Calculated properties

a-InGaZnO₄ at a low density of 4.75 g/cm³, O atom (bonded to 1 In and 2 Ga; 3.22 Å from the defect) at interstitial H (charge +1; as a hydroxyl; nearest metals Zn at 2.4 Å, In at 2.5 Å, Zn at 2.6 Å, Ga at 3.3 Å and Ga at 3.7 Å) | HSE06 on r2SCAN geometries (remark: such values missed their lab check; a learned potential made the glass) | electric quadrupole coupling constant C_Q of the O-17 nucleus -5.03 MHz